At the ωB97M-V//r²SCAN+rVV10 level, the ligand transfer F* + TiBr4 → Br* + TiFBr3, which hands Br to a top Si atom (originally bonded to 3 O and 1 F) on low-cristobalite SiO₂(101) with 4.9 F per nm² (lateral cell area of 1.63 nm²) (remark: not checked against measurements) shows an E_ads of the reactant prior to reaction (more negative = stronger binding) of -0.40 eV, an energy of reaction between the separated reactants and the separated products of 0.35 eV, an E(adsorbed products) − E(separated reactants) of -0.13 eV and a reaction energy of the product desorption step of 0.48 eV.
According to HSE06-D3(BJ)//r²SCAN+rVV10, the etch step (*Ge)2(*GeH)Ge(NH2) + H2O(g) → (*Ge)2Ge(NH2)(OH) + *GeH2 (H2O breaking the Ge-Ge dimer bond) on (2×1)-reconstructed Ge(100) surface with each dimer atom capped by a single H (periodic slab with a lateral area of 1.28 nm²) (remark: not checked against measurements) has an E_ads = E(surface + reactant) − E(surface) − E(reactant) of -0.40 eV and a relative energy of the product (separated reactants = 0) of -0.05 eV.